m-HfO2(010) between two Mo(110) contacts (5.6 extra O/nm²), model's only Mo atom bonded to 13 Mo in the electrode in a stack
functional: PBEsol on r2SCAN geometries
remark: atoms' shifts narrowly missed their lab check; one small model of the interface
initial-state Mo 3d binding-energy shift (relative to the mean line inside the electrode): -0.10 eV